Compound & Space group & Case & Theory & Remark & Result & measured \\
\hline
monoclinic ordered Hf$_{0.75}$Ti$_{0.25}$Se$_{1.5}$Te$_{0.5}$ & P2/m & iodine atom occupying a tellurium lattice site, 1 in 4 & HSE12s & - & near-Fermi-level density of states (DOS, window half-width ≈ 0.4 eV) 0.251 states/eV per atom & - \\
orthorhombic Sc$_2$Ti$_2$MoAl$_3$ & F222 & - & LDA & doubtful: the average over energy may be far from the value at the Fermi level itself, and can even change the other way & near-Fermi-level density of states (DOS, window half-width ≈ 0.4 eV) 0.554 states/eV per atom & - \\
hexagonal Hf$_2$S (dihafnium sulfide) & P6$_3$/mmc & strontium atom occupying a hafnium lattice site, 1 in 16 & PBEsol & - & near-Fermi-level density of states (DOS, window half-width ≈ 0.4 eV) 0.454 states/eV per atom & - \\
orthorhombic Ni$_4$InAuZn$_2$ & Cmmm & - & r2SCAN & - & near-Fermi-level density of states (DOS, window half-width ≈ 0.4 eV) 0.473 states/eV per atom & - \\
rhombohedral Ca$_3$Sc$_3$ZnS$_8$ & R$\bar{3}$m & - & HSE12 & - & near-Fermi-level density of states (DOS, window half-width ≈ 0.4 eV) 0.189 states/eV per atom & - \\
rhombohedral Sr$_2$CuSi & R3m & neutral strontium vacancy (site 2 of 2), 28-atom cell & HSE06 & - & near-Fermi-level density of states (DOS, window half-width ≈ 0.4 eV) 0.517 states/eV per atom & - \\
rhombohedral Nb$_3$WVC$_5$ & R3m & neutral carbon vacancy (site 5 of 5), 40-atom cell & r²SCAN+SOC & - & near-Fermi-level density of states (DOS, window half-width ≈ 0.4 eV) 0.430 states/eV per atom & - \\
tetragonal YScCu & I4mm & neutral yttrium antisite on the copper site, 27-atom cell & r2SCAN & - & near-Fermi-level density of states (DOS, window half-width ≈ 0.4 eV) 1.044 states/eV per atom & - \\
TaNbW4Mo2 & P-4m2 & Zr substituting for W (site 1 of 3), 25% Zr & HSE06 & - & near-Fermi-level density of states (DOS, window half-width ≈ 0.4 eV) 0.630 states/eV per atom & - \\
orthorhombic HfTaW$_2$Si$_2$ & Fmm2 & titanium atom occupying a tungsten lattice site, 8.33% Ti & HSE06 & - & near-Fermi-level density of states (DOS, window half-width ≈ 0.4 eV) 0.493 states/eV per atom & - \\
orthorhombic Ti$_4$Ni$_2$P$_3$ & Amm2 & vanadium atom occupying a titanium lattice site (site 1 of 3), 1 in 16 & HSE06 & - & near-Fermi-level density of states (DOS, window half-width ≈ 0.4 eV) 0.360 states/eV per atom & - \\
MnV2O4 & I41/amd & In substituting for Mn, 1 in 4 & PBEsol & not the ground state & near-Fermi-level density of states (DOS, window half-width ≈ 0.4 eV) 0.740 states/eV per atom; spin polarization around the Fermi energy 55.61 %; cell spin magnetic moment 29.97 Bohr magnetons; maximum atom-resolved spin moment 3.939 Bohr magnetons & - \\
C11b Ti$_2$Pd & - & gold atom occupying a palladium lattice site, 1 in 9 & PBEsol & - & near-Fermi-level density of states (DOS, window half-width ≈ 0.4 eV) 0.792 states/eV per atom & - \\
tetragonal Ti$_3$ZnAl$_2$ & P4/mmm & silicon atom occupying an aluminum lattice site, 1 in 18 & LDA & - & near-Fermi-level density of states (DOS, window half-width ≈ 0.4 eV) 0.913 states/eV per atom & - \\
orthorhombic NpSb$_2$ (neptunium diantimonide) & Cmce & - & HSE06 & - & near-Fermi-level density of states (DOS, window half-width ≈ 0.4 eV) 0.326 states/eV per atom; spin polarization around the Fermi energy 26.19 %; maximum atom-resolved spin moment 3.692 Bohr magnetons & ordered moment 1.9 μB (LaSb2 type, for Np) \\
Zr & Fm-3m & Ti substituting for Zr, 1 in 27 & LDA & - & near-Fermi-level density of states (DOS, window half-width ≈ 0.4 eV) 1.508 states/eV per atom & - \\